First-principles data

crystal	space group	system	functional	remark	result
SrAlPd2Ga	I-4m2	-	DFT-HSE06	-	volume per atom 20.4 Å3/atom
MoTi3C4	I4/mmm	-	GFN1-xTB (tight binding)	-	volume per atom 9.8 Å3/atom
Cu4TiTe4	I-42m	under uniaxial strain of +1.5% in the [110] direction	DFT-PBEsol	doubtful	static εr 14.3
NbAu	P21/m	-	PBEsol+DMFT	-	highest long-lived on-site d-electron moment in the paramagnetic (PM) phase 0.117 Bohr magnetons; largest instantaneous d-shell moment m_inst 1.748 Bohr magnetons; quasiparticle mass enhancement factor m*/mb 1.094
Mg2Hg2Se3Te	P3m1	+1% (0001) biaxial strain	DFT (LDA)	-	strain-induced change in total energy 1.434 meV per atom; mean in-plane stress σ∥ (positive = tensile) 0.794 GPa
ZnBi2TiO6	R3	-	DFT-r2SCAN	-	volume per atom 12.8 Å3/atom
Heusler MnCo2Sb	Fm-3m	-	HSEsol	-	magnetic moment 1.50 Bohr magnetons per atom
body-centered tetragonal In	-	under uniaxial strain of -1% in the [001] direction	BLYP	-	basal-plane ρλ 8.646 10⁻¹⁶ Ω m²; c-axis resistivity scaling figure of merit (ρ0λ) 8.781 10⁻¹⁶ Ω m²
HfAgGe	P-6m2	-	DFT (LDA)	-	theoretical VBM–CBM gap 0.00 eV
KAgO2	C2/c	-	r²SCAN+D4	-	wavenumber of the lowest-lying optical phonon at the Brillouin zone centre (negative if imaginary) 100.3 1/cm; mean clamped-ion dielectric constant 3.808; static refractive index n(0) averaged over directions 1.952
CaRuO4	I41/a	-1% (001) biaxial strain	MACE-MPA-0 (machine-learned potential)	without LO-TO splitting	highest optical phonon frequency at Γ 765 1/cm
Na2LiSbSe4	I-4	-	DFT-PBEsol	doubtful: it relaxed to a cell whose proportions differ from the given one's by over 8%	hole effective mass mh* harmonically averaged over directions 0.969 mₑ; elastic stiffness c11 40.57 GPa; elastic stiffness c12 13.73 GPa; elastic stiffness c13 18.73 GPa; elastic stiffness c33 20.02 GPa